[HISS+SOC] SnHgS2 (space group P-3m1): calculated band gap = 0.54 eV
[r2SCAN meta-GGA] scheelite-type CaMoO4, under biaxial strain of +0.5% in the (110) plane: elastic strain energy = 0.292 meV atom⁻¹, average of the two in-plane principal stresses (tension taken as positive) = 0.703 GPa
[DFT (PBEsol)] MnCoIrSn (space group Pmmm): volume per atom = 14.2 A^3/atom
[DFT-LDA] CsGaPH (space group P3m1): enthalpy of formation = -0.43 eV per atom